Crystal, Symmetry, System, Theory, Remark, CBM effective mass [m₀]
beta-lithium orthotantalate, C2/c, uniaxial strain ∥ [100]: -2%, GGA-PBEsol, doubtful, 1.55